hexagonal ruthenium (space group P6$_3$/mmc, No. 194), Co_Ru at a basal <a>-type edge dislocation, dislocation with 1/3⟨11-20⟩ Burgers vector on the (0001) slip plane, line parallel to ⟨1-100⟩, supercell length 9.3 Å per defect along the line by PBEsol => d$_{NN}$(Co) at the dislocation core 2.44 Å, Löwdin Q(Co), core site 0.35 e, distance from the dislocation core center to the most stable site 1.6 Å, percentage excess in Voronoi volume at its preferred site in the pristine core -2.6 %
cubic germanium (space group Fd$\bar{3}$m, No. 227), Co_Ge at the 30° Shockley partial, Burgers vector 1/6⟨112⟩, line along ⟨110⟩, glide plane (111), core structure: glide set, with its core atoms paired along the line, one defect per 16.1 Å of line by r2SCAN => shortest bond length of Co at the dislocation core in the -1 charge state 2.36 Å, Löwdin charge on Co at the dislocation core in charge state -1 0.71 e, Hirshfeld moment on the Co atom at the dislocation core (q = -1) 1.73 Bohr magnetons, distance r from the core center, most stable site, charge state -1 2.1 Å, percentage excess in Voronoi volume, in the pristine core, at its preferred site in charge state -1 8.5 %
Co atom dissolved interstitially in amorphous SiO$_2$, for q = -1, averaged over cells with only the lowest-energy site of each counted by r2SCAN (remark: this method missed its lab check; a learned potential made the glass) => shortest Co–X distance (X = any atom) 1.87 Å